Calculations on orthorhombic In1 Ni2 Sn1 (Pmmn) with r2SCAN meta-GGA yield a size of the In NMR quadrupolar coupling CQ of 171 MHz, a highest pure quadrupole resonance frequency of indium of 28.5 MHz, a Vzz(Sn) of 10.8 ×10²¹ V/m² and a (Vxx − Vyy)/Vzz at the Sn site of 0.25.
With r2SCAN meta-GGA, we obtain for V6InSn (Pm-3) a total magnetic moment per atom of 0.0 μB/atom.
Calculations on monoclinic C2 N2 O1 Y6 (C2/m) with r2SCAN meta-GGA yield a n(N 2p) per atom summed over filled states of 4.2 and a nitrogen 2p band centre (filled states only, Fermi level at zero) of -3.02 eV.
With r2SCAN meta-GGA, we obtain for Ti3Ga7 (C2/m) a volume of 15 Å3/atom.
Calculations on tetragonal Br1 In1 O3 Ra2 (P4/nmm) with r2SCAN meta-GGA yield a Vzz(In) of 1.95 ×10²¹ V/m², a (Vxx − Vyy)/Vzz at the In site of 0.00, a size of the In NMR quadrupolar coupling CQ of 36.3 MHz, a highest pure quadrupole resonance frequency of indium of 6.06 MHz, a Vzz(Br) of 4.81 ×10²¹ V/m² and a (Vxx − Vyy)/Vzz at the Br site of 0.00.
Calculations on orthorhombic Bi1 Hf1 Li1 S4 (Imma) with r²SCAN shifted to the HSE06 gap yield a long-wavelength index of refraction of 2.73, a high-frequency dielectric constant of 7.46, a n at 589 nm of 3.04, a long-wavelength Δn of 0.077, a double refraction for 589 nm light of 0.148 and a direct optical absorption onset E_onset at 1 μm⁻¹ of 2.69 eV.
With r2SCAN meta-GGA, we obtain for tetragonal Al1 Ni2 Pt1 (P4/mmm) a bare conduction-electron plasma energy Ep of 4.32 eV, a smallest principal Drude plasma energy ħω_p of 4.05 eV, a lowest-energy plasmon of 18.91 eV, a plasmonic FOM (−Re ε/Im ε) at 633 nm of 0.27, a solar absorptance αs (opaque) of 36 % and a daylight transmission at 10 nm thickness of 16 %.
With r²SCAN+rVV10, we obtain for orthorhombic As1 Hg4 I5 (Cmce) a formation energy per atom of -0.3 eV/atom.
Calculations on Sc5Pt9Si7 (P-6) with r2SCAN meta-GGA yield a real permittivity ε′ at 633 nm of 12 and an optical dielectric constant (imaginary part, 633 nm) of 24.
With r2SCAN meta-GGA, we obtain for monoclinic Al2 Ga4 La3 (C2/m) a Vzz(Al) of 0.33 ×10²¹ V/m², a (Vxx − Vyy)/Vzz at the Al site of 0.41, a size of the Al NMR quadrupolar coupling CQ of 1.18 MHz and a highest pure quadrupole resonance frequency of aluminum of 0.345 MHz.
Calculations on monoclinic Mo1 O2 Rb2 S2 (C2/c) with r²SCAN+rVV10 yield a modulus of elasticity in shear of 8.8 GPa, an E of 23.0 GPa, a Poisson's ratio of 0.31, a ρ_calc of 3.51 g/cm^3, a K of 18.3 GPa and a universal anisotropy factor AU of 1.7.
Calculations on tetragonal Ba1 Ca1 Ge2 Ru2 (P4mm) with r2SCAN meta-GGA yield a dNN(Ru–Ge) of 2.47 Å, a dNN(Ca–Ru) of 2.98 Å and a dNN(Ba–Ru) of 3.33 Å.
Calculations on orthorhombic Cd1 O8 Te1 Zr2 (Cmmm) with r2SCAN meta-GGA yield a density of states effective mass for electrons of 1.8 mₑ, an effective density of states for electrons at room temperature of 6.3e+19 per cm³, an energy distance from the lowest conduction band to the next of 1.82 eV, a hole effective mass mh* of 1.1 mₑ, an effective hole mass for density of states calculations of 2.8 mₑ and a NV (300 K) of 1.2e+20 per cm³.
With r2SCAN meta-GGA, we obtain for SrCaZn2Si2 (P-3m1) a reflectance at 450 nm of 40 %, a reflectance at 550 nm of 54 %, a reflectance at 633 nm of 55 % and a reflectance at 650 nm of 55 %.
With r2SCAN meta-GGA, we obtain for monoclinic Ag1 O5 Ti1 V1 (C2/c) a r2SCAN Eg w/o SOC of 1.61 eV.
Calculations on trigonal Ba1 Co1 Na2 O8 V2 (P-3) with r²SCAN+U yield a n(Ba 5p) per atom summed over filled states of 5.9, an occupied Ba 5p band center relative to the valence band maximum of -11.05 eV, a n(Co 3d) per atom summed over filled states of 7.1, an occupied Co 3d band center relative to the valence band maximum of -2.53 eV, a n(V 3d) per atom summed over filled states of 3.0 and an occupied V 3d band center relative to the valence band maximum of -3.73 eV.
Calculations on tetragonal As1 Ni1 Ta4 (I422) with r2SCAN meta-GGA yield a ⟨V_Bader⟩(Ta) of 16.2 Å^3, a ⟨V_Bader⟩(Ni) of 14.0 Å^3 and a ⟨V_Bader⟩(As) of 17.4 Å^3.
With r²SCAN+rVV10, we obtain for cubic Hg1 I4 Na2 (Fd-3m) a formation energy relative to the convex hull of 31 meV/atom, a cohesive energy per atom of 2.21 eV/atom, a ρ_calc of 4.81 g/cm^3 and a ΔEf with SOC of -0.943 eV/atom.
Calculations on Zr2Zn3Al (P63/mmc) with r2SCAN meta-GGA yield a Zr 4d projected DOS at the Fermi level (states/eV per Zr atom) of 0.76, a Zn 3d projected DOS at the Fermi level (states/eV per Zn atom) of 0.011 and an Al 3p projected DOS at the Fermi level (states/eV per Al atom) of 0.13.
Calculations on cubic Co1 O6 Sr2 Zr1 (Fm-3m) with r²SCAN+U yield a dNN(Co–O) of 1.87 Å, a dNN(Zr–O) of 2.06 Å and a dNN(Sr–O) of 2.78 Å.
Calculations on tetragonal Ga2 Mn5 V1 (I4/mmm) with r2SCAN meta-GGA yield a ⟨V_Bader⟩(V) of 12.4 Å^3, a ⟨V_Bader⟩(Mn) of 13.8 Å^3 and a ⟨V_Bader⟩(Ga) of 16.7 Å^3.
With r2SCAN meta-GGA, we obtain for rhombohedral Cr1 O2 Sn1 (R-3m) an average on-site plus induced spin moment μs per Cr of 2.97 μB.
Calculations on C6H6NO5P (Fdd2) with HSE06 hybrid DFT yield a calculated minimum direct band gap of 4.72 eV and a calculated band gap in the presence of spin-orbit coupling of 4.71 eV.
With r2SCAN meta-GGA, we obtain for trigonal Ba1 Cu2 Mg1 Si2 (P-3m1) a plasma energy of 4.50 eV, a Fermi velocity vF (rms) of 5.49 ×10⁵ m/s, a ρλ of 14.4 ×10⁻¹⁶ Ω m², a smallest principal plasma frequency of 3.64 eV, an ωp,max of 4.87 eV and a resistivity–mean free path product along the best axis of 12.6 ×10⁻¹⁶ Ω m².
Calculations on triclinic As1 F6 I3 (P-1) with HSE06 hybrid DFT yield a calculated minimum direct band gap of 2.40 eV, a calculated band gap in the presence of spin-orbit coupling of 2.25 eV and a calculated direct gap Eg,dir with spin-orbit coupling included of 2.34 eV.
With r2SCAN meta-GGA, we obtain for orthorhombic Mg2 Y1 Zn10 (Fmmm) a mean Bader charge on yttrium atoms of 1.59 e, a mean Bader charge on magnesium atoms of 1.50 e and a mean Bader charge on zinc atoms of -0.46 e.
Calculations on ScInSnBr6 (P312) with r²SCAN+rVV10 yield a calculated direct gap Eg,dir with spin-orbit coupling included of 2.33 eV.
Calculations on rhombohedral As16 Te3 (R-3m) with r²SCAN+rVV10 yield an ε2^inter(3 eV) of 25 and an ε2^inter(5 eV) of 6.9.
Calculations on α-Cs2MoO4 with r2SCAN meta-GGA yield a calculated minimum direct band gap of 5.09 eV.
With r2SCAN meta-GGA, we obtain for ScPd6Ge (Amm2) a plasma energy of 4.21 eV, a Fermi velocity vF (rms) of 5.17 ×10⁵ m/s, a ρλ of 14.9 ×10⁻¹⁶ Ω m², a smallest principal plasma frequency of 3.92 eV, an ωp,max of 4.45 eV and a resistivity–mean free path product along the best axis of 13.0 ×10⁻¹⁶ Ω m².
Calculations on orthorhombic Al1 Pt2 Rh1 (Cmmm) with r2SCAN meta-GGA yield an ε2^inter(3 eV) of 14 and an ε2^inter(5 eV) of 7.1.
Calculations on Pd5Cu5Au2 (C2/m) with r2SCAN meta-GGA yield a Pd 4d projected DOS at the Fermi level (states/eV per Pd atom) of 0.42, a Cu 3d projected DOS at the Fermi level (states/eV per Cu atom) of 0.13 and an Au 5d projected DOS at the Fermi level (states/eV per Au atom) of 0.10.